First-principles data

At the r2SCAN level, cubic CsBaBiTeO6 (space group F-43m) shows an E_f of -1.75 eV atom⁻¹.

At the HSE06 level, orthorhombic InAlO3 (space group Pnma) shows an E_f of -2.38 eV atom⁻¹.

At the r2SCAN level, cubic Ni5Cu2Zn6 (space group I-43m) shows an E_f of -0.12 eV atom⁻¹.

According to r2SCAN+U, K2NaCrF6 (space group Fm-3m) has an E_f of -3.15 eV atom⁻¹.

At the r2SCAN level, monoclinic CoNbO4 (space group C2/m) shows an E_f of -2.20 eV atom⁻¹.

At the r2SCAN level, tetragonal Ni2N (dinickel nitride) (space group P4/mmm) shows an E_f of 0.09 eV atom⁻¹.

According to r2SCANh, tetragonal Mg8Be8PbSn15P32 (space group P-4) has an E_f of -0.33 eV atom⁻¹.

At the r2SCAN level, cubic BiBO3 (bismuth orthoborate) (space group P213) shows an E_f of -1.91 eV atom⁻¹.

According to r2SCANh, AgBiCu23As7S32 (space group P-42m) has an E_f of -0.30 eV atom⁻¹.

At the r2SCAN+rVV10 level, MoSb2O6(SO4)2 (space group R-3) shows an E_f of -1.50 eV atom⁻¹.

According to r2SCAN, monoclinic Ti7GeO16 (space group Cm) has an E_f of -3.12 eV atom⁻¹.

At the r2SCAN level, tetragonal Ti3TaRu3Cu2 (space group I4mm) shows an E_f of -0.49 eV atom⁻¹.

At the r2SCAN level, cubic ordered Cd0.125Zn0.875Se (space group F-43m) shows an E_f of -0.83 eV atom⁻¹.

According to r2SCAN+rVV10, orthorhombic AgMg2ZnGaTe5 (space group C2221) has an E_f of -0.62 eV atom⁻¹.

At the r2SCANh level, Sr8HgSn7O24 (space group P-1) shows an E_f of -2.29 eV atom⁻¹.

At the HSE06+D3 level, SiSe2 (space group C2/c) shows an E_f of -0.47 eV atom⁻¹. Measurements on SiSe2 (phase not stated) find a formation enthalpy of -177.6 kJ/mol (single crystal, 298.15 K, fluorine combustion calorimetry).

At the r2SCAN level, cubic Ni2TaGa (space group Fm-3m) shows an E_f of -0.37 eV atom⁻¹.

According to r2SCAN, Ni3Ga2Al (space group P-6m2) has an E_f of -0.44 eV atom⁻¹.

According to r2SCAN, monoclinic CaAl2O4 (calcium monoaluminate) (space group P21/m) has an E_f of -3.33 eV atom⁻¹. In the lab, CaAl2O4 (orthorhombic) shows a formation enthalpy of -2326 kJ/mol.

According to r2SCAN+rVV10, tetragonal BaIrAl (space group P4/nmm) has an E_f of -0.57 eV atom⁻¹.

According to r2SCAN, orthorhombic Ni3Ge2 (space group Pnma) has an E_f of -0.27 eV atom⁻¹.

At the r2SCAN level, orthorhombic Be2Al3As3Te2 (space group Imm2) shows an E_f of -0.55 eV atom⁻¹.

At the r2SCAN+rVV10 level, monoclinic (H3O)2SnCl6·8H2O (space group P21/c) shows an E_f of -1.09 eV atom⁻¹.

At the r2SCAN0 level, triclinic Sr16HgZr7O32 (space group P-1) shows an E_f of -3.19 eV atom⁻¹.

According to r2SCANh, triclinic Cu8Cd15In8BPS31 (space group P1) has an E_f of -0.71 eV atom⁻¹.

At the r2SCAN level, tetragonal Ba2LuSi2O6F3 (space group P4/mmm) shows an E_f of -3.52 eV atom⁻¹.

According to r2SCAN+rVV10, rhombohedral CsAc3Sb2Te2 (space group R-3m) has an E_f of -1.64 eV atom⁻¹.

At the r2SCAN level, CdAl2GeAs4 (space group P-42m) shows an E_f of -0.34 eV atom⁻¹.

At the r2SCAN level, trigonal Sc2TaC2Br (space group P-3m1) shows an E_f of -1.05 eV atom⁻¹.

According to LDA, hexagonal Pd3Pt3SiBi2 (space group P-62m) has an E_f of -0.33 eV atom⁻¹.

According to HSE06, rhombohedral Gd3O(CO3)3(OH) (space group R32) has an E_f of -2.37 eV atom⁻¹.

At the r2SCAN level, trigonal RhCu7Al6 (space group P3m1) shows an E_f of -0.34 eV atom⁻¹.